r²SCAN run on interstitial B at the coincidence interface of Al-terminated θ-CuAl2(001) with TiN(001), most favorable segregation site, 1 solute per 0.72 nm², supercell with 1:4 surface cells, rotation angle 0°, in-plane strains in TiN of 0.3% and 0.3% (remark: an idealized interface, with no sites tried inside the TiN) finished: shortest B–Al interatomic distance involving the solute = 2.28 angstrom, shortest B–Ti interatomic distance involving the solute = 2.70 angstrom, shortest B–Cu interatomic distance involving the solute = 3.09 angstrom, atoms-in-molecules (AIM) charge of the B solute atom = -2.79 e, Voronoi atomic volume of segregated B = 12.0 Å3